Computed values

MACE-MPA-0 (machine-learned potential) run on Li₂PdIn in F-43m finished: atomic volume = 17 Å^3/atom
LDA (VWN) run on CoPdGe₂ in P2₁ finished: DOS near EF (about ±0.2 eV) = 0.509 states/eV per atom